Within DFT (PBE), the (010) surface plane of N2 O1 Ti2 [Cc, #9] (film thickness 5.2 Å) is found to have a mean distance to the nearest neighbour of 1.876 Å, a distance between the film's outermost nuclei of 4.341 Å and a shortest distance between two atoms of 1.825 Å.